[r2SCAN meta-GGA] Cu₇Ag₂(110) (Immm), slab thickness = 6.3 Å: work function = 4.6 eV
[HSE06 hybrid DFT] GaIrFeHf(110) (F-43m), slab thickness = 8.7 Å (remark: doubtful: this k-mesh is coarse for a metal): work function = 4.5 eV
[r2SCAN meta-GGA] CuPd₂Sc₃(10-10) (P-3m1), slab thickness = 8.0 Å: work function = 3.4 eV
[DFT-LDA] Au₄Si(110) (C222₁), slab thickness = 14.0 Å: work function = 5.0 eV